compound  space group  case  theory  remark  result
Os  P63/mmc  Mg on Os's site  r2SCAN meta-GGA  -  q_Bader(Mg) 1.62 e; local magnetic moment on Mg 0 Bohr magnetons; Ω_rel 1.7 Å3; minimum Mg-Os distance 2.72 angstrom
bixbyite Sc2O3  -  (Mg_Sc–Zr_Sc) defect complex, charge 0, on the Sc site with 6 O at 2.12 Å and the Sc site with 6 O at 2.08 to 2.16 Å, atom: Mg with 6 O at 2.09 to 2.17 Å, part of the defect  r2SCAN meta-GGA  -  Mg Bader charge q (ground state) 1.70 e
Mg_i in amorphous Hf41Si11N48  -  seeded in the largest open-volume sites and relaxed, site-averaged  r2SCAN meta-GGA  a learned potential made the glass  Bader charge of Mg at the saddle point of the lowest-barrier hop 1.62 e; volume of the Bader basin of Mg at the easiest hop's saddle 5.8 Å3; μ(Mg) at the saddle point, lowest-barrier hop 0 Bohr magnetons; first-neighbor distance of Mg at the saddle of the hop with the lowest activation energy 1.99 angstrom
β-Ga2O3  #12  (Ge_Ga–Mg_Ga) defect complex, charge 0, on the Ga site with 4 O at 1.84 to 1.87 Å and the Ga site with 6 O at 1.94 to 2.07 Å, atom: Mg with 6 O at 1.98 to 2.12 Å, part of the defect  r2SCAN meta-GGA  -  Mg Bader charge q (ground state) 1.69 e
VN  #187  Mg_V defect  r2SCAN meta-GGA  a structure wasn't relaxed in its final electronic state  q_Bader(Mg) 1.69 e; local magnetic moment on Mg 0.03 Bohr magnetons; Ω_rel 3.2 Å3; minimum Mg-N distance 2.12 angstrom; minimum Mg-V distance 2.63 angstrom
an extra Mg atom in amorphous Pd80Si20  -  relaxed from the largest voids, mean over sites  r2SCAN meta-GGA  a learned potential made the glass  QTAIM charge of Mg at the equilibrium position 1.61 e; V_B(Mg), relaxed site 5.4 Å3; local magnetic moment of Mg in the relaxed position 0 Bohr magnetons; nearest-neighbour distance from Mg at its equilibrium position 2.53 angstrom
periclase (MgO)  -  Co_Mg defect, charge +1, atom: Mg with 6 O at 2.08 to 2.25 Å, 4.2 Å from the defect  r2SCAN meta-GGA  the ground state's spin is unsure  Mg Bader charge q (ground state) 1.67 e; change in Mg Bader charge relative to the perfect crystal 0.00 e